With r²SCAN+D3(BJ), we obtain for SnZnS2 (space group P3m1) an elastic constant C33 of 39.37 GPa, an elastic constant C44 of 13.17 GPa and a Poisson's ratio (Hill average) of 0.247.